Computed values

r2SCAN gives SrTiNi2Zn (space group Amm2) (+2% biaxial strain in the (001) plane) a distance from Sr to its farthest first-shell neighbor of 3.328 Å and a lattice strain perpendicular to the (001) planes of -1.941 %. PBE predicts that Ga2 Pt2 Sr1 Ti1 (space group Imm2) has a distance from Sr to its farthest first-shell neighbor of 3.858 Å. PBE predicts that Ba1 Co1 Ni1 O5 Sr1 (space group Pmmm) (-1.5% (100) biaxial strain) has a distance from Sr to its farthest first-shell neighbor of 2.748 Å and a lattice strain perpendicular to the (100) planes of 1.375 %. r2SCAN predicts that Ba3 Mo4 O16 Sr1 (space group P1) (-0.75% (010) biaxial strain) has a distance from Sr to its farthest first-shell neighbor of 2.719 Å and a lattice strain perpendicular to the (010) planes of 0.706 %. PBE predicts that Ba2SrTi3O9 (space group Pmm2) has a distance from Sr to its farthest first-shell neighbor of 3.471 Å. PBE gives O6 Sb1 Sr2 V1 (space group Pm) (ε_[100] = +1%, uniaxial) a distance from Sr to its farthest first-shell neighbor of 2.808 Å and a mean transverse strain ε_trans of -0.370 %. PBE gives Ag2 Hg1 Sr1 (space group Cmcm) a distance from Sr to its farthest first-shell neighbor of 4.179 Å. PBE predicts that Al2 O6 Sr1 Ti1 (space group Imm2) (-1% (010) biaxial strain) has a distance from Sr to its farthest first-shell neighbor of 2.476 Å and a lattice strain perpendicular to the (010) planes of 1.111 %. r2SCAN gives As2 Ca2 O1 Sr2 (space group Cmm2) (-1% (100) biaxial strain) a distance from Sr to its farthest first-shell neighbor of 2.725 Å and a lattice strain perpendicular to the (100) planes of 0.585 %. r2SCAN predicts that O3 Sr1 Zr1 (space group Pnma) (ε_[010] = -1%, uniaxial) has a distance from Sr to its farthest first-shell neighbor of 2.912 Å and a mean transverse strain ε_trans of 0.246 %. PBEsol predicts that Ba1 O6 Sr1 Ti2 (space group P4mm) (+1.6% uniaxial deformation along [110], cell otherwise fixed) (remark: doubtful) has a distance from Sr to its farthest first-shell neighbor of 2.828 Å. PBE predicts that Ba1 O6 Ru2 Sr1 (space group Imm2) (-2.4% (001) biaxial strain) has a distance from Sr to its farthest first-shell neighbor of 3.271 Å and a lattice strain perpendicular to the (001) planes of 2.055 %. PBEsol gives Bi1 Sr1 (space group Cmcm) (under 1.5 GPa pressure) a distance from Sr to its farthest first-shell neighbor of 3.962 Å and a relative volume change of -4.195 %. LDA predicts that SrPbTiSnO6 (space group Pmm2) has a distance from Sr to its farthest first-shell neighbor of 2.979 Å. PBE gives O6 Sn1 Sr2 Zr1 (space group Amm2) (under 2 GPa pressure) a distance from Sr to its farthest first-shell neighbor of 2.965 Å and a relative volume change of -1.328 %. r2SCAN gives Hf1 O6 Ru1 Sr2 (space group C2/m) (+4.5% (001) biaxial strain) a distance from Sr to its farthest first-shell neighbor of 3.155 Å and a lattice strain perpendicular to the (001) planes of -4.065 %.